First-principles data

* gaseous (SiH2O)3, name: cyclotrisiloxane: ωB97X-D3(BJ) Hirshfeld charge on each O atom -0.35 e, Hirshfeld charge on each SiH2 group 0.35 e